Computed values

At the DFT (r2SCAN) level, ZrSnO<sub>4</sub> (space group No. 65) (temperature: 300, carriers: electrons, doping: 19) shows an effective energy of the polar optical phonons of 73 meV and a P-wave modulus M as provided to AMSET of 340 GPa.